Computed values

Calculations on the reaction CH3CHC(O)CHCCHC* → CH2CHC(O)CHCCHC* + H* on Ru(0001) with harmonic transition-state theory on rev-vdW-DF2 (remark: this method missed its lab check on barriers) yield a lg(k_fwd/s⁻¹) at 200 °C of 10.3, a lg(k_fwd/s⁻¹) at 300 °C of 10.8, a lg(k_fwd/s⁻¹) at 400 °C of 11.1 and a log10 kb (s⁻¹ per site, unit coverages) at 300 °C of 5.3.
Calculations on the reaction MoCp(CO)(NO)* → Mo(CO)(NO)* + (Cp)* on Mo(110) with harmonic transition-state theory on r2SCAN+rVV10//rev-vdW-DF2 (remark: the same calculation in rev-vdW-DF2 missed its lab check on barriers; a much lower path may exist; an earlier saddle may be higher; no saddle, and the path may rise further) yield a lg(k_fwd/s⁻¹) at 200 °C of -8.9, a lg(k_fwd/s⁻¹) at 300 °C of -5.2, a lg(k_fwd/s⁻¹) at 400 °C of -2.6 and a log10 kb (s⁻¹ per site, unit coverages) at 300 °C of -3.3.